{"formula": "C1 Ge3 Si2", "sg": "I-4m2", "xc": "MACE-MPA-0 (machine-learned potential)", "energy of formation [eV/atom]": 0.34}
{"formula": "LiCuHPS4", "sg": "P1", "xc": "PET-OMAD-S (machine-learned potential)", "energy of formation [eV/atom]": -0.48}
{"formula": "Hf2 Se4 Te2 Ti1", "sg": "Cm", "xc": "r2SCAN+rVV10", "remark": "doubtful: it includes the strain energy of another functional's geometry", "energy of formation [eV/atom]": -1.28}
{"formula": "Cu2 F8 Zr1", "sg": "I422", "xc": "DFT-PBEsol", "energy of formation [eV/atom]": -2.47}
{"formula": "Ti2TaNbMo12", "sg": "I4/mmm", "xc": "DFT-PBEsol", "energy of formation [eV/atom]": -0.12}
{"formula": "F6 Ni2 Sr1", "sg": "P-31m", "xc": "optPBE-vdW", "remark": "doubtful: it includes the strain energy of another functional's geometry", "energy of formation [eV/atom]": -2.63}
{"formula": "ordered In0.25Ga0.75Te0.25Se0.5S0.25", "sg": "Pm", "xc": "SG4", "remark": "doubtful: it includes the strain energy of another functional's geometry", "energy of formation [eV/atom]": -0.42}
{"formula": "gamma2-Mn5Al8", "sg": "R3m", "lab value": "formation enthalpy -0.136 eV/atom (298 K)", "xc": "SevenNet-0 (machine-learned potential)", "energy of formation [eV/atom]": -0.22}
{"formula": "Rb2NaHgF6", "sg": "I4/m", "xc": "vdW-DF3-opt2", "remark": "doubtful: it includes the strain energy of another functional's geometry", "energy of formation [eV/atom]": -2.29}
{"formula": "ordered CuCNSe0.75S0.25", "sg": "R3m", "xc": "hybrid DFT (HSE06)", "energy of formation [eV/atom]": 0.18}
{"formula": "Au1 Ba2 Se1", "sg": "Pmmn", "xc": "PET-OMat-S (machine-learned potential)", "energy of formation [eV/atom]": -1.31}
{"formula": "Ca1 In1 O4 Sc1", "sg": "Cmc2_1", "xc": "DFT-PBEsol", "energy of formation [eV/atom]": -2.75}
{"formula": "LaVN2", "sg": "P3121", "xc": "DFT (LDA)", "remark": "doubtful: it includes the strain energy of another functional's geometry", "energy of formation [eV/atom]": -1.56}
{"formula": "C3 Nb1 Se6 Ta5", "sg": "Cm", "xc": "r2SCAN+D3(BJ)", "energy of formation [eV/atom]": -0.93}
{"formula": "Al1 Ge1 Pt4 Sc2", "sg": "Amm2", "xc": "hybrid DFT (HSE06)", "remark": "doubtful: it includes the strain energy of another functional's geometry", "energy of formation [eV/atom]": -1.25}
{"formula": "Al3 Re1 U2", "sg": "P6_3/mmc", "xc": "SevenNet-0 (machine-learned potential)", "energy of formation [eV/atom]": -0.26}